Calculated properties

We ran DFT-LDA on inverse Heusler NiFe₂Si (at 5 GPa) and found that its electronic density of states near the Fermi level (within about 0.2 eV) is 1.127 states/eV per atom, its average electron speed at the Fermi level is 2.451 10⁵ m/s, its degree of spin polarisation around EF is -47.98 % and its largest local spin magnetic moment μ_spin is 2.269 Bohr magnetons.
When breithauptite (NiSb) in P6₃/mmc is calculated with DFT (PBE), the electronic density of states near the Fermi level (within about 0.2 eV) is 0.573 states/eV per atom and the average electron speed at the Fermi level is 6.121 10⁵ m/s.
We ran DFT-LDA on Ge₅C₃ in Cm (+3% biaxial strain in the (001) plane) and found that its electronic density of states near the Fermi level (within about 0.2 eV) is 0.110 states/eV per atom.
We ran DFT (PBEsol) on ordered Ta₀.₅Nb₀.₅WMo in Amm2 (+1.6% biaxial strain in the (100) plane, other dimensions held) and found that its electronic density of states near the Fermi level (within about 0.2 eV) is 0.495 states/eV per atom, its E_strain is 14.76 meV atom⁻¹ and its mean in-plane stress (negative in compression) is 9.169 GPa.
We ran DFT (PBEsol) on MoHfCN in R3m and found that its electronic density of states near the Fermi level (within about 0.2 eV) is 0.389 states/eV per atom and its average electron speed at the Fermi level is 5.212 10⁵ m/s.
We ran r2SCAN meta-GGA on Ru and found that its electronic density of states near the Fermi level (within about 0.2 eV) is 0.786 states/eV per atom.
We ran rSCAN on CuTaBr₂F in Pmmm (remark: doubtful: a missing or small moment may come from starting with too little spin, or none) and found that its electronic density of states near the Fermi level (within about 0.2 eV) is 0.519 states/eV per atom.
When Heusler Co₂FeSi is calculated with DFT (PBEsol) (remark: doubtful), the electronic density of states near the Fermi level (within about 0.2 eV) is 0.873 states/eV per atom and the degree of spin polarisation around EF is -57.24 %.
We ran WC on the hafnium iridium nickel silicide HfIr₂NiSi₄ in Pm (+1.6% biaxial strain in the (010) plane) and found that its electronic density of states near the Fermi level (within about 0.2 eV) is 0.524 states/eV per atom.
We ran r2SCAN meta-GGA on Hf5C4N in R-3m (+3.6% biaxial strain in the (0001) plane, other dimensions held) and found that its electronic density of states near the Fermi level (within about 0.2 eV) is 0.136 states/eV per atom, its E_strain is 58.44 meV atom⁻¹ and its mean in-plane stress (negative in compression) is 19.94 GPa.
When the sodium copper aluminum sulfide NaCuAlS₃ in Imm2 is calculated with PBE+D4, the electronic density of states near the Fermi level (within about 0.2 eV) is 0.326 states/eV per atom.
We ran r2SCAN meta-GGA on gamma-MoC and found that its electronic density of states near the Fermi level (within about 0.2 eV) is 0.197 states/eV per atom and its average electron speed at the Fermi level is 5.836 10⁵ m/s.
We ran AM05 on the Ta-W compound TaW in Pm3̄m and found that its electronic density of states near the Fermi level (within about 0.2 eV) is 0.690 states/eV per atom and its average electron speed at the Fermi level is 7.079 10⁵ m/s.
When the potassium cadmium iodide KCdI₃ in Pm3̄m (at 8 GPa) is calculated with DFT-LDA, the electronic density of states near the Fermi level (within about 0.2 eV) is 0.209 states/eV per atom.
We ran DFT (PBEsol) on the Sc-Pt-Sn compound ScPtSn₂ in P4/mmm (on the lattice of LuPtSn2) and found that its electronic density of states near the Fermi level (within about 0.2 eV) is 0.517 states/eV per atom.
When ZnRuPBi in R3m is calculated with r2SCAN meta-GGA, the electronic density of states near the Fermi level (within about 0.2 eV) is 0.493 states/eV per atom and the average electron speed at the Fermi level is 6.256 10⁵ m/s.
We ran PBE+D3(BJ) on Al₂PbGeO₆ in P3̄m1 and found that its electronic density of states near the Fermi level (within about 0.2 eV) is 0.117 states/eV per atom.
When Zr₂SnCGe₂ in I4̄m2 (-4.5% biaxial strain in the (001) plane, other dimensions held) is calculated with LAK, the electronic density of states near the Fermi level (within about 0.2 eV) is 0.376 states/eV per atom, the E_strain is 58.65 meV atom⁻¹ and the mean in-plane stress (negative in compression) is -9.049 GPa.
When Cu₂AsBr in P3m1 is calculated with DFT (PBEsol), the electronic density of states near the Fermi level (within about 0.2 eV) is 0.327 states/eV per atom and the average electron speed at the Fermi level is 5.359 10⁵ m/s.
We ran r2SCAN meta-GGA on rock-salt HfC (-2% biaxial strain in the (001) plane) and found that its electronic density of states near the Fermi level (within about 0.2 eV) is 0.121 states/eV per atom.
We ran DFT (PBE) on Ni4AgZn5 in P4/mmm (+1.5% uniaxial strain along [110]) and found that its electronic density of states near the Fermi level (within about 0.2 eV) is 0.370 states/eV per atom, its E_strain is 0.796 meV atom⁻¹ and its axial stress under uniaxial loading (tensile positive) is 1.412 GPa.
We ran r²SCAN+rVV10 on NbTa2Si6 in C222 and found that its electronic density of states near the Fermi level (within about 0.2 eV) is 0.346 states/eV per atom.
When NiSi2 in Fm-3m is calculated with AM05, the electronic density of states near the Fermi level (within about 0.2 eV) is 0.289 states/eV per atom and the average electron speed at the Fermi level is 6.702 10⁵ m/s.
We ran DFT-LDA on MgCuSSe in P3m1 and found that its electronic density of states near the Fermi level (within about 0.2 eV) is 0.500 states/eV per atom and its average electron speed at the Fermi level is 3.697 10⁵ m/s.
We ran DFT (PBEsol) on FeCoMnNi in Pmmm and found that its electronic density of states near the Fermi level (within about 0.2 eV) is 1.402 states/eV per atom, its average electron speed at the Fermi level is 2.530 10⁵ m/s, its degree of spin polarisation around EF is 37.28 % and its largest local spin magnetic moment μ_spin is 1.635 Bohr magnetons.
We ran DFT (PBE) on the indium germanide InGe in I4̄m2 and found that its electronic density of states near the Fermi level (within about 0.2 eV) is 0.485 states/eV per atom and its average electron speed at the Fermi level is 10.41 10⁵ m/s.
When Ge₂SiC in Cm is calculated with r2SCAN meta-GGA, the electronic density of states near the Fermi level (within about 0.2 eV) is 0.039 states/eV per atom.
We ran DFT (PBE) on Ti3CN2 in Immm and found that its electronic density of states near the Fermi level (within about 0.2 eV) is 0.364 states/eV per atom.
As measured, Cu (Fm-3m) has a shear modulus of 48 GPa (fcc), a Young's modulus of 130 GPa (soft), a C11 of 168.3 GPa (fcc) and a C12 of 124.9 GPa (fcc). We ran DFT (PBE) on Cu in Fm-3m and found that its electronic density of states near the Fermi level (within about 0.2 eV) is 0.304 states/eV per atom, its average electron speed at the Fermi level is 10.89 10⁵ m/s, its arithmetic mean of the Voigt and Reuss shear moduli is 50.70 GPa, its Young's modulus E in the Hill approximation is 135.6 GPa, its stiffness matrix element C11 is 174.5 GPa and its stiffness matrix element C12 is 121.9 GPa.
When the Li-Cu compound LiCu₂ in P6/mmm is calculated with rSCAN, the electronic density of states near the Fermi level (within about 0.2 eV) is 0.278 states/eV per atom.
We ran DFT (PBE) on ScTaAs2Cl2 in P2/m and found that its electronic density of states near the Fermi level (within about 0.2 eV) is 0.398 states/eV per atom.
When CuIn in Imma is calculated with revTPSS, the electronic density of states near the Fermi level (within about 0.2 eV) is 0.289 states/eV per atom and the average electron speed at the Fermi level is 10.44 10⁵ m/s.